First-principles data

crystal	system	method	⁶⁹Ga nuclear quadrupole coupling eQV_zz/h [MHz]	Voronoi spin population of the atom [electrons]
GaN	Ga-site Pt, charge 0, spin 3/2, about C3v symmetry, nucleus: Ga with 4 N at 1.94 to 1.96 Å, 5.21 Å from the atom with the most spin	DD-PBE0 on HSE06 geometries	3.36	0.002